Calculated properties

At the LC-ωPBE level, Si dangling bond with mixed Ge/O/Si backbonding near the interface of a HfO₂/SiO₂ stack on Si₀.₅Ge₀.₅(001) pseudomorphic to Si (0.7 Å into the Si0.5Ge0.5 from interface 1, the upper (001) face of Si0.5Ge0.5 against SiO2, total charge 0, reaction: Si• + H2 → Si-H + H) (remark: one path at one site in one model; the same calculation in HSE06 missed its lab check) shows a ΔE_rxn (separated reactants → separated products) of 0.87 eV.

According to r2SCAN+rVV10, Si dangling bond with two Si and one O back bonds near the Si(001)/HfSiO₄ interface (0.7 Å into the Si from interface 1, the upper (001) face of Si against HfSiO4, total charge 0, reaction: Si• + HCl → Si-Cl + H) (remark: one path at one site in one model; not checked against measurements) has a ΔE_rxn (separated reactants → separated products) of 0.36 eV.